First-principles data

| Compound | Symmetry | System | Theory | Remark | Result |
|---|---|---|---|---|---|
| α-quartz SiO2 | P3221 | Au in an interstitial position (Au_i), in its lowest form at each charge | HSE06 | a doubtful state; not checked against measurements | change in formation energy at a hydrostatic volume change of -1.5% (charge -1, Fermi level at the valence band top) 155 meV; change in formation energy at a hydrostatic volume change of +1.5% (charge -1, Fermi level at the valence band top) -156 meV; change in formation energy at -2% biaxial strain in the (001) plane (charge -1, Fermi level at the valence band top) 501 meV; change in formation energy at -1% strain under uniaxial stress along [100] in the most favourable orientation (charge -1, Fermi level at the valence band top) 114 meV; change in formation energy at +1% strain under uniaxial stress along [100] in the most favourable orientation (charge -1, Fermi level at the valence band top) -149 meV |
| amorphous HfO2 with 6.7 OH per nm² | - | C atom (bonded to 3 F and C; C-F 1.33 to 1.35 Å, C-C 1.54 Å) of intact adsorbed hexafluoroacetylacetone (enol), coverage 0.84 per nm² | PBEsol ΔSCF on r2SCAN+rVV10 geometries | its lab check passed, but had no case like this; one small patch, and a learned potential made the glass; at best metastable, as a reacted form is lower; a bond of the surface opens | core-level C 1s binding energy (from the vacuum level of the adsorbate-free surface, calibrated to one measured line) 296.88 eV |
| a-InGaZnO4 (cooling rate 3 K/ps) | - | O atom (neighbours Ga at 1.88 Å (which has 4 O), Ga at 1.94 Å (4 O), Zn at 2.18 Å (4 O), In at 2.31 Å (5 O); 2.68 Å from the defect) at an O vacancy (charge +2; the missing O was bonded to 1 In, 2 Ga and 1 Zn; nearest metals In at 2.2 Å, Zn at 2.4 Å, Ga at 2.5 Å, Ga at 2.8 Å and In at 3.1 Å) | r2SCAN with a full core hole | such values missed their lab check; a learned potential made the glass | shift of the onset of the O K-edge absorption (relative to the same atom without the defect) 0.00 eV; shift of the centroid of the O K-edge absorption (relative to the same atom without the defect) -0.02 eV |
| a free-standing (001) film of 6 cation layers cut from brookite (Pbca) TiO2 | - | indexed on a 9.2 × 5.4 × 5.1 Å cell, with 3 H2O taken up on each face per 50 Å² cell | r2SCAN+rVV10 | this method missed its lab check | surface energy (mean of both faces, relative to the crystal and free H2O at 0 K) 0.1 J/m2; energy change from the bare film (per H2O taken up, negative if favorable) -1.366 eV |
| β-Si3N4(0001) with surface densities of 6.0 nm⁻² for NH2 and 6.0 nm⁻² for NH | - | band of the antisymmetric deformation of CH3 bonded to C (mixed with the umbrella of CH3 bonded to O; antisymmetric deformation of CH3 bonded to O; 5 modes per cell) at the reacting site after the step N-H* + Hf(MeCp)2Me(OMe) → N-Hf(MeCp)2(OMe)* + CH4, 1.5 nm² cell | r2SCAN+rVV10 | such values missed their lab check in r2SCAN+rVV10; the product may have lower forms | harmonic wavenumber (intensity-weighted mean) 1475 cm-1; harmonic wavenumber with D in place of H 1062 cm-1 |
| hydrogen-terminated silicon (100)-(2×1) with one hydrogen atom at each end of every dimer | - | band of the skeletal bend at Si bonded to C, two O and Si (mixed with the skeletal bend at Si bonded to four Si; the higher in wavenumber of 2 such; one mode per cell) at the reacting site after the step Si-H* + Si(nPr)(OMe)3 → Si-Si(nPr)(OMe)2* + MeOH, 1.2 nm² cell | rev-vdW-DF2 | not checked against measurements; the product may have lower forms | infrared intensity (per cell, field normal to the surface) 1.8 km/mol |
| bare a-Al2O3 | - | reaction Al* + SiCl4(g) → [1 Si in Al's place, with 1 Cl adsorbed]* + AlCl3(g) at a top Al atom (originally bonded to 3 O), 1.11 nm² cell | r2SCAN+rVV10 | not checked against measurements; one patch of a glass that a learned potential made | reaction energy of the conversion -1.37 eV |
| Mo(110), with half a layer of O in threefold hollows (2×1) | - | Cl atom (in Cl3Hf; bonded to Hf, and to Mo of the surface) of reacted HfCl4 (split into Cl3Hf (on Mo and O) and Cl (on Mo)), coverage 0.89 per nm² | r2SCAN ΔSCF on r2SCAN+rVV10 geometries | its lab check passed, but had no case like this; other products may be lower | core-level Cl 2p3/2 binding energy (from the Fermi level, calibrated to one measured line) 199.05 eV |
| polar Pca2₁ phase of HfO2 with 3.12 cat.% Be and compensating vacancies on 1.56% of O sites | - | stress-free, one quasi-random Hf31BeO63 cell, uniform polarization reversal with oxygen crossing the cation planes, through Pbcm | r2SCAN | not checked against measurements | switching barrier 184.3 meV per formula unit; energy of the reversed state relative to the start, with the dopants left in place 15.7 meV per formula unit; spontaneous polarization (half the charge switched along c) 71.5 μC/cm² |
| 3C-SiC | F-43m | H on C's site, charge +1, H relaxed off the site, like an interstitial beside a vacancy, no free-carrier scattering, 1e20 defects/cm³ | HSE06 (partly with r2SCAN force constants) + T-matrix and Boltzmann transport | the same calculation in r2SCAN missed its lab check on dopants that give free carriers; the defect's scattering is probably a little low; from a small supercell, whose images affect the defect strongly | mean phonon-defect scattering rate (2 THz) 1.7 ns⁻¹; mean phonon-defect scattering rate (3 THz) 16 ns⁻¹; mean phonon-defect scattering rate (4 THz) 140 ns⁻¹; mean phonon-defect scattering rate (6 THz) 150 ns⁻¹; mean phonon-defect scattering rate (8 THz) 140 ns⁻¹; mean phonon-defect scattering rate (12 THz) 100 ns⁻¹ |
| bare Ru(0001) | - | tetrakis(dimethylamido)hafnium adsorbed on a full inhibitor layer of trichloro(propyl)silane (bound by Si(nPr)Cl3 → SiC3H7Cl* + 2 Cl*; 1.3 per nm²), less one molecule per cell,, 1.57 nm² cell, gas at 10 Pa | transition-state theory on r2SCAN+rVV10 | not checked against measurements; the inhibitors move aside, over an unknown barrier; with estimated vibrations | log10 of the equilibrium fractional coverage by the intact molecule, ignoring reactions (250 °C) 0.0 |
| (Mg, Ti)-codoped w-Al0.67Sc0.33N with Mg on 8.33% and Ti on 8.33% of cation sites | - | stress-free, one quasi-random Al24Sc16Ti4Mg4N48 cell | HSE06 | not checked against measurements | lattice constant a 3.322 Å; lattice constant c 4.935 Å |
| cubic RuAl | Pm-3m | Ar bound to the Ru vacancy, Ar next to 8 Al and 6 Ru, including the vacancy's formation, Ar taken from Ar gas, removed Ru referred to the pure element | r2SCAN | not checked against measurements | solution energy (without zero-point energy) 7.48 eV; solution energy (with zero-point energy) 7.51 eV |
| anatase TiO2 with 6 Ti replaced by Zr in a supercell of 8 formula units | - | one quasi-random cell, stress-free, space group P-1, the ideal anatase cell's axes a ≤ b | PBEsol on r2SCAN+rVV10 geometries | this method missed its lab check | optical permittivity along a 5.06; optical permittivity along b 5.09; optical permittivity along c 4.72 |
| wurtzite AlN | - | H dopant on a N site (HN), charge -1, 1 unpaired electron, H relaxed off the site, like an interstitial beside a vacancy | HSE06 | from a small supercell, whose images affect the defect strongly; rough, as a distortion around the defect is nearly unstable | stretching force constant between H and Al (the nearest Al among the neighbors of H and of its starting site) 4.7 eV/Å²; stretching force constant between H and Al (the 2nd nearest Al among the neighbors of H and of its starting site) 0.0 eV/Å²; stretching force constant between H and Al (the 3rd nearest Al among the neighbors of H and of its starting site) 0.0 eV/Å²; stretching force constant between H and N (the 2 nearest N among the neighbors of H and of its starting site) 2.7 eV/Å²; stretching force constant between H and Al (the 4th to 5th nearest Al among the neighbors of H and of its starting site) -1.2 eV/Å²; stretching force constant between H and N (the 3rd to 4th nearest N among the neighbors of H and of its starting site) 2.7 eV/Å² |
| Ir | Fm-3m | Os on Ir's site at the 1/2⟨110⟩ edge dislocation, Burgers vector 1/2⟨110⟩, line along ⟨112⟩, glide plane (111), one defect per 9.4 Å of line | PBEsol | the same calculation in r2SCAN missed its lab check in other metals | binding energy to the dislocation (positive if they attract) 0.04 eV |
| cubic Ag | Fm-3m | freestanding 4.03 nm (111) film, 17 atomic layers, 300 K, current along [10-1] | r2SCAN | not checked against measurements | ballistic conductance per width 46.3 G₀/nm; ballistic conductance per cross-sectional area 0.890 ×10¹⁵ S/m²; ratio to the bulk's ballistic conductance per area 0.981; ratio to the bulk's conductivity (at the same constant relaxation time) 0.941 |